Computed values

aluminum nitride (AlN), gallium-nitrogen pair (Ga_Al–N_i), charge +1, spin 1, about Cs symmetry, nucleus: Al with 4 N at 1.85 to 1.90 Å, 1.9 Å from the atom with the most spin; HSE06 (remark: the isotropic part lacks core polarization); a_iso(²⁷Al): 21.3 MHz; b(²⁷Al) = (A∥ − A_iso)/2: 4.29 MHz
hexagonal boron nitride, oxygen-hydrogen pair (O_N–H_i), at the measured lattice, charge +1, spin 1/2, about Cs symmetry, nucleus: O with 3 B at 1.47 to 1.55 Å, part of the defect, 2.21 Å from the atom with the most spin; PBEsol on HSE06 geometries; isotropic hyperfine parameter a for ¹⁷O: -28.0 MHz; ¹⁷O dipolar hyperfine coupling T (A∥ = a_iso + 2T): -6.41 MHz; ¹⁷O NQCC: 5.23 MHz; N↑ − N↓ in the atom's Voronoi cell: 0.038 electrons
reaction AlH2(N(CH3)3)* → AlH2* + N(CH3)3* on Al-terminated D023-ZrAl3(110); optB88-vdW//rev-vdW-DF2 (remark: the same calculation in rev-vdW-DF2 missed its lab check); reaction barrier measured from the adsorbed reactant: 0.60 eV
CHOH on the (211) surface of rhodium precovered with 9.4 CO species per nm², supercell area of 1.07 nm²; r²SCAN+rVV10//rev-vdW-DF2 (remark: the same calculation in rev-vdW-DF2 missed its lab check on clean surfaces; the slab's lower magnetic state isn't used); formation energy taking CH4(g), H2O(g) and H2(g) as reference states: 1.25 eV
HfZrO4 (Pc), Mg on Hf's site next to Y on Hf's site, polar orthorhombic phase, Hf and Zr in alternate (001) planes, charge 0, spin 1/2, about C1 symmetry; r²SCAN on HSE06 geometries (remark: a lower, rearranged state exists); total spin population on the Hf atoms: -0.01 electrons; total spin population on the Mg atoms: 0.00 electrons; total spin population on the O atoms: 1.03 electrons; total spin population on the Y atoms: 0.00 electrons; total spin population on the Zr atoms: -0.02 electrons
aqueous [Zr(C8H4O4)(OH)2(H2O)3], capped octahedral, singlet, ligand bound by 2 carboxyl O; ligand, in any protonation state: phthalate; ωB97M-V/SMD//B3LYP-D4 with 12 explicit outer waters; net IAO charge on the outer-sphere waters: 0.02 e
hafnium oxide (HfO2), knocked-on oxygen atom, baddeleyite structure, monoclinic angle β = 99°, a < b < c, 0 K, cell size 192 atoms, knock-on atom 3-coordinated by hafnium, initial momentum tilted about 3° from [001] and 69° from one of its outward bond vectors, recoil axis offset 1.0 Å from the oxygen atom 2.6 Å ahead; r²SCAN molecular dynamics (remark: this method missed its lab check in oxides; may be off, as a trajectory didn't conserve energy well); Ed (any lasting lattice damage): 23.7 eV; threshold displacement energy for Frenkel pair formation (not necessarily involving the struck atom): 23.7 eV
β-Ga2O3 (C2/m), Mo on Ga's site, on the Ga site with 6 O neighbours at a mean 2.00 Å, net spin 0 μB at charge +3 and 1 μB at charge +2, in a metastable form at charge +3; DD-r²SCAN (remark: such values missed their lab check); vertical emission energy for recombination of a conduction band electron with the defect in charge state +3: 2.72 eV; vertical defect-to-conduction-band transition energy, initial charge +2: 5.07 eV